DFT results

wurtzite CuH by HSE06 hybrid DFT => computed least direct gap 2.41 eV
Ca₂LaVO₆ (space group Cmc2₁) by HSE06 hybrid DFT => computed least direct gap 4.16 eV